Computed values

monoclinic Bi2Cu (C2/m) | r2SCAN+rVV10 | density of states at the Fermi energy including spin-orbit interaction 0.35 per eV per atom
orthorhombic Ga9Ir2La3 (Immm) | DFT-r2SCAN | density of states at the Fermi energy including spin-orbit interaction 0.45 per eV per atom
La12SnGe5 (Immm) | DFT-r2SCAN | density of states at the Fermi energy including spin-orbit interaction 0.69 per eV per atom
orthorhombic Pt2Ca3Ge2 (Pbcm) | DFT-r2SCAN | density of states at the Fermi energy including spin-orbit interaction 0.35 per eV per atom
cubic Au4Pd4Ba3 (I-43m) | DFT-r2SCAN | density of states at the Fermi energy including spin-orbit interaction 0.16 per eV per atom
LaRh3SnB (Cmcm) | DFT-r2SCAN | density of states at the Fermi energy including spin-orbit interaction 0.36 per eV per atom
rhombohedral Au7Pd2Ca3 (R-3m) | DFT-r2SCAN | density of states at the Fermi energy including spin-orbit interaction 0.33 per eV per atom
tetragonal Pt2IrRh (I-4m2) | DFT-r2SCAN | density of states at the Fermi energy including spin-orbit interaction 1.25 per eV per atom | cohesion energy calculated with SO coupling 5.47 eV atom⁻¹